Compound	Space group	Case	Theory	Remark	Result
SiO2/GaN stack with interfaces on the polar GaN faces	-	Ga atom (bonded to 4 N at 1.84 to 1.97 Å; 1.8 Å from the defect's centre; 1.5 Å into the GaN from the interface at the N face (000-1) of GaN) at an N dangling bond (backed by three Ga) (charge -1; 1.0 Å into the GaN from the interface at the N face (000-1) of GaN) in a stack	r2SCAN ΔSCF on HSE06 geometries	atoms' shifts narrowly missed their lab check; one small model of the interface	Ga 2p core-level shift relative to the mean binding energy inside defect-free GaN -1.01 eV
indium- and chlorine-doped TiO2 anatase (1 In in place of titanium and 1 Cl in place of oxygen in 8 formula units)	-	space group P1, fully optimized lattice, most stable atomic arrangement found, axes referred to ideal anatase with a ≤ b	DFT-LDA	the same calculation in r2SCAN+rVV10 missed its lab check; functionals give different forms of the anatase cell; functionals disagree on how polar it is; the cell is polar, so this may be a frozen ferroelectric's response; one mode may be slightly unstable	frequency of the soft mode polarized along a 65 cm-1; soft-mode wavenumber along b 54 cm-1; c-axis soft-mode frequency 221 cm-1; soft-mode share of the a-axis lattice permittivity 0.12; fraction of the b-axis ionic permittivity due to the soft mode 0.19; Δε_soft/ε_ion along c 0.21
a-HfO2 (6.7 OH/nm²)	-	bis(ethylcyclopentadienyl)ruthenium adsorbed on a full inhibitor layer of (dimethylamino)trimethylsilane (bound by SiMe3(NMe2) + H* → SiC3H9* + C2H7N; 2.5 per nm²), less one molecule per cell,, 1.19 nm² supercell	r2SCAN+rVV10	not checked against measurements; one patch of a glass that a learned potential made	molecular adsorption energy, E(surface + molecule) − E(surface) − E(molecule) -1.05 eV
HO2⁻-induced Ge–Si scission in Ge(SiH3)(OH)2-SiH3 (a cluster mimicking SiGe) in aqueous medium via a pathway that preserves the reagent's O–O bond	-	3 extra explicit H2O, [etchant] = 1 M, associative alternative to the lowest pathway found	PBE0-D3(BJ)/SMD//B3LYP-D4	this method missed its lab check; rough, as a constrained structure stands in for a saddle; ωB97M-V's barriers for Ge and SiGe are far above those from measured etch rates	activation free energy at 25 °C (largest rise from the reactants or any earlier minimum) 83.5 kJ/mol
amorphous phase of In-Ga-Zn-O with 1:4:1 cation stoichiometry	-	Ga atom (neighbours O at 1.79, 1.83 and 1.89 Å; H at 1.65 Å; nearest metal Ga at 3.17 Å; 1.65 Å from the defect) at an O vacancy holding one H (charge 0; as H on metal; the missing O was bonded to 2 Ga and 1 Zn; nearest metals Ga at 1.7 Å, Ga at 2.0 Å, Zn at 2.2 Å, Ga at 3.3 Å and Ga at 3.3 Å)	r²SCAN	not checked against measurements; a learned potential made the glass; it may ionize in a larger cell; this method's Ga and In couplings were 30 to 70% too small in two measured radicals; the isotropic part lacks core polarization; this form is never the stable one in HSE06	⁶⁹Ga isotropic hyperfine coupling constant 693 MHz; gallium-69 principal hyperfine value of least magnitude 656 MHz; principal value of A(⁶⁹Ga) with the second-largest magnitude 659 MHz; principal ⁶⁹Ga hyperfine coupling constant of largest magnitude 763 MHz
amorphous In-Ga-Zn oxide (In:Ga:Zn = 1:1:4)	-	Zn atom (bonded to 4 O at 1.89 to 2.04 Å), defect-free, quenched sample 1	LAK on r2SCAN geometries	such values missed their lab check; a learned potential made the glass	⁶⁷Zn quadrupole coupling constant (C_Q) 37.8 MHz
attack by H2O2, with retention of its O–O bond, that ruptures the In–O bond of an In(OH)F(H2O)-OIn(OH)2(H2O) cluster representing In2O3 in aqueous medium	-	3 additional explicit waters, etchant concentration 1 mol/L, via initial coordination of the entering group to the metal	PBE0-D3(BJ)/SMD//B3LYP-D4	this method missed its lab check; the metal has fewer neighbors than in many solids, so may react far more easily than its film; the metal may hold too few waters; ωB97M-V's barriers on metals are below measured ones; forms with a further bridge, which can be much lower, were left out	activation free energy at 25 °C (largest rise from the reactants or any earlier minimum) 44.4 kJ/mol; log10(k_Eyring/s⁻¹) per bond at 25 °C with 1 mol/L etchant 5.0
calcium- and zirconium-codoped wurtzite AlN, with 8.33% and 8.33% of cation sites occupied, respectively	-	(0001) film, εxx = εyy = -1%, single SQS cell (Al40Ca4Zr4N48), single ferroelectric domain	DFT-LDA	not checked against measurements	e33 1.67 C/m²; e31 -0.76 C/m²; e15 -0.48 C/m²; clamped-film piezoelectric coefficient e31,f -1.46 C/m²
tetragonal Li2Ca2Ta3O10	#139	r2SCAN-relaxed structure	r2SCAN+SOC + Boltzmann transport with a constant relaxation time	the same calculation in r2SCAN missed its lab check on Hall coefficients for a constant mean free path; so anisotropic that a polycrystal's value can lie far from the mean; numerically unsure, as it hardly conducts in one direction	ordinary Hall coefficient for B ∥ a and ωcτ ≪ 1 at 295 K (RH < 0 for electrons) -5.01 ×10⁻¹⁰ m³/C; weak-field ordinary Hall constant at 295 K for a c-axis field (positive if hole-like) -14.1 ×10⁻¹⁰ m³/C; direction-averaged ordinary low-field Hall coefficient RH at 295 K (negative for electrons) -8.06 ×10⁻¹⁰ m³/C
originally pristine α-quartz SiO2(0001) siloxane surface that has adsorbed 4.9 HBr per square nanometer	-	1.44 nm² surface cell	HSE06//r2SCAN+rVV10	a rebuilt layer, which a real surface needn't reach	ΔE_vac vs. the unmodified surface (referenced to the potential deep in the slab) -0.77 eV
monoclinic indium gallium zinc oxide	#10	Re_Ga, Ga and Zn ordered in rows, charge +3, spin 1/2, about Cs symmetry, nucleus: O with 1 Re at 1.81 Å and 2 Zn at 2.11 to 2.12 Å, 1.81 Å from the atom with the most spin	HSE	-	p-projected spin magnetization within the atom's PAW sphere 0.083 electrons
Ge(001) surface with a 2×1 surface unit cell and H termination	-	neutral Ga atom on Ge's site, 1.28 nm² surface cell	r2SCAN+rVV10	this method missed its lab check	segregation energy from the ninth to the top atomic layer, negative if favourable 0.23 eV; E_seg, 9th → 2nd layer (negative if favorable) 0.15 eV; energy change on moving the atom from the ninth to the third layer, between dimer rows -0.10 eV; segregation energy to the 3rd atomic layer from the 9th, under a dimer row (negative = energetically favored) 0.29 eV; segregation energy to the 4th atomic layer from the 9th, between the dimer rows (negative = energetically favored) -0.02 eV; fourth-layer segregation energy under a dimer row, referenced to the ninth layer, negative if favourable 0.18 eV